Computed values

[HSE06] Sr3Li2Mg2P4 (P-3m1): ΘD (elastic) = 432.3 K
[Stillinger-Weber (force field)] CdZn₄Se₃Te₂ (R3m, #160): cell volume per atom = 25.8 Å^3/atom